First-principles data

Task: estimate the rev-vdW-DF2 result for Mg<sub>2</sub>PCl (R3m, No. 160).
Answer: a-axis lattice constant 4.222 Å, length of lattice vector c 20.36 Å, ρ<sub>calc</sub> 1.823 g/cm^3 and mean nearest-neighbour distance 2.470 Å